DFT results

Compound; Theory; Remark; Electron Schottky barrier [eV]; Hole Schottky barrier [eV]
Sc3Si5 deposited on CdS (000-1); r²SCAN with HSE06 band edges; "this method failed a lab check: a barrier's change between two contacts on one III–V crystal; this method failed a lab check: a barrier's change between two nitrides or other such compounds on Si or Ge"; -0.0895; 2.25
Im-3m Cr(110) on Ia-3 Lu2O3(110); r²SCAN+rVV10 with HSE06 band edges; this method failed a lab check: a barrier's change between two metals on one substrate; 1.61; 4.11